LaYAl2O6 (I-42m), -3% isotropic strain within the (001) plane / PBEsol / calculated E_g 3.2 eV
Cu4AuAgSn4 (Pm) / WC / calculated E_g 0.0 eV
In4GaAlP6 (Cm), +2.25% shear, axes [001] and [010] / PBEsol / calculated E_g 0.9 eV
willemite-II silicon nitride, +2% (001) biaxial strain, out-of-plane dimension fixed / LDA / calculated E_g 3.7 eV; vs lab value: unstrained Si3N4 (amorphous): band gap = 5.0 eV (298 K)
InGa3O6 (Cm) / LDA / calculated E_g 1.8 eV; vs lab value: (In0.25Ga0.75)2O3 (alloy): band gap = 4.55 eV (PLD film)
tungsten dioxide (P4_2/mnm), in the MnO2 lattice / PBE / calculated E_g 0.0 eV
RbBiO2 (C2/c) / HSE06 / calculated E_g 3.2 eV
TiSi3O8 (R3m) / PBE / calculated E_g 4.3 eV
Ga3PAs2 (P3m1) / HSE06 / calculated E_g 1.2 eV
HfZrSi2O8 (I-4m2), +1.2% uniaxial strain along [100] / PBE / calculated E_g 4.6 eV
AlGaNAs (Cm) / LAK / calculated E_g 0.0 eV
alpha-MgCl2 (R-3m), +2.4% biaxial strain in the (0001) plane, other dimensions held / GW (G0W0@PBE) / calculated E_g 7.9 eV; vs lab value: unstrained MgCl2 (R-3m): band gap = 9.2 eV